{"formula": "AlLi3F6", "sg": "#223", "xc": "r²SCAN0", "net spin moment [μB/atom]": 0.00}
{"formula": "La2PNSe4", "sg": "P21/c", "xc": "r2SCAN meta-GGA", "net spin moment [μB/atom]": 0.00}
{"formula": "GaGeF7", "sg": "#74", "xc": "r²SCAN+rVV10", "net spin moment [μB/atom]": 0.00}
{"formula": "Ir3ThB2", "sg": "#191", "xc": "r2SCAN meta-GGA", "remark": "the magnetic order is undecided", "net spin moment [μB/atom]": 0.00}
{"formula": "Fe2GeS4", "sg": "#111", "xc": "r²SCAN+rVV10", "net spin moment [μB/atom]": 0.00}
{"formula": "NbHgSe3", "sg": "#5", "xc": "r²SCAN+rVV10", "net spin moment [μB/atom]": 0.00}
{"formula": "CdK6P2Te", "sg": "#166", "xc": "r2SCAN meta-GGA", "net spin moment [μB/atom]": 0.00}
{"formula": "Os2Mn2O7", "sg": "#98", "xc": "r2SCAN meta-GGA", "net spin moment [μB/atom]": 0.00}
{"formula": "RuIn2O6", "sg": "#19", "xc": "HSE06 hybrid DFT", "net spin moment [μB/atom]": 0.00}
{"formula": "TaHfTh2Sb2", "sg": "#115", "xc": "r2SCAN meta-GGA", "net spin moment [μB/atom]": 0.00}
{"formula": "ScLaSr2O5", "sg": "#113", "xc": "r2SCAN meta-GGA", "net spin moment [μB/atom]": 0.00}
{"formula": "Sr15Ti6Tc4O35", "sg": "Immm", "xc": "r2SCAN meta-GGA", "net spin moment [μB/atom]": 0.00}